First-principles data

Formula, Symmetry, Functional, Magnetic moment [μB/atom]
K3MnNp2Te6, "C2/m, no. 12", r²SCAN+rVV10, 1.00
Fe2RhPt, "Pmmm, no. 47", r2SCAN meta-GGA, 0.00
MgMn3Pd6, "P-1, no. 2", r2SCAN meta-GGA, 0.00
Ce3Ni2Si4, "C2/m, no. 12", r2SCAN meta-GGA, 0.00
V2PtN, Cmcm, r2SCAN meta-GGA, 0.00
Ca3Co2Te2O12, "P1, no. 1", r²SCAN+U, 0.00
NiFe2Br6Cl2, "P-3, no. 147", r²SCAN+U+rVV10, 0.73
LaFe5P3, Cmcm, r2SCAN meta-GGA, 1.38
Rb2InWF6, Fm-3m, r²SCAN+U, 0.00
Os2OF8, "C2/m, no. 12", r²SCAN+rVV10, 0.00
FePd2Au, R3m, r2SCAN meta-GGA, 0.95
UFeAl, "Amm2, no. 38", r2SCAN meta-GGA, 0.33